Computed values

## Cd2SSe (space group R-3m)
TPSS results
relative energy E<sub>rel</sub> (reference: P4/mmm structure): -7.43 meV/atom

## ordered In<sub>0.5</sub>Al<sub>0.5</sub>P (space group P-4m2, no. 115), lattice fixed to that of GaAlP<sub>2</sub>
DFT (PBEsol) results
avg. NN distance r<sub>NN</sub>: 2.328 Å
average distance from the In site to its 4 nearest neighbors: 2.437 Å

## ordered Ti<sub>0.5</sub>Hf<sub>0.5</sub>Si<sub>0.5</sub>Ge<sub>0.5</sub> (space group Pmm2, no. 25)
PET-OMAD-S (machine-learned potential) results
cell volume per atom: 16.3 Å3/atom

## HfTaNbVO<sub>8</sub> (space group Cmm2, no. 35)
PET-OMat-S (machine-learned potential) results
lowest Γ-point phonon frequency excluding acoustic modes (imaginary reported as negative): 71.24 1/cm

## HfVSi (space group F-43m, no. 216)
PET-OMat-S (machine-learned potential) results
remark: without LO-TO splitting
highest Γ-point phonon frequency: 253 1/cm

## TiMo<sub>6</sub>Al (space group Pm-3, no. 200), uniaxially strained by -3% along [111]
DFT (PBE) results
cell volume per atom: 15.5 Å3/atom

## Sc<sub>5</sub>InN<sub>6</sub> (space group C2/m, no. 12)
DFT (PBE) results
enthalpy of formation: -1.52 eV per atom

## Na<sub>4</sub>MnN<sub>2</sub>S (space group P4/mmm, no. 123)
DFT (r2SCAN) results
lattice parameter a: 3.710 Å
lattice parameter c: 8.758 Å
ρ<sub>calc</sub>: 2.850 g cm⁻³
avg. NN distance r<sub>NN</sub>: 2.266 Å
shortest center-to-vertex distance in the Na coordination polyhedron: 2.384 Å